amorphous InGaZnO4 quenched at 270 K/ps, Ga atom (bonded to 4 O; 1.70 Å from the defect) at an O vacancy (charge +2; the missing O was bonded to 1 In, 1 Ga and 1 Zn; nearest metals Ga at 1.7 Å, Zn at 2.4 Å, In at 2.9 Å, Zn at 3.1 Å and In at 3.6 Å); r²SCAN (remark: not checked against measurements; a learned potential made the glass; the structure isn't a minimum in HSE06; without the cell's charged background, about 0.2 eV higher per unit of positive charge; with the core hole its sign may differ); initial-state Ga 1s binding-energy shift (relative to its element's mean in the defect-free film) 0.63 eV; initial-state Ga 1s binding-energy shift (relative to the same atom without the defect) 0.36 eV